Simulation summary

mercury tin selenide HgSnSe (P3m1)
functional: GGA-PBEsol
atomic volume: 26 A^3/atom

Cs-K-Zn-Bi compound Cs₂K₂ZnBi₂ (R3̄m)
functional: GGA-PBEsol
atomic volume: 48 A^3/atom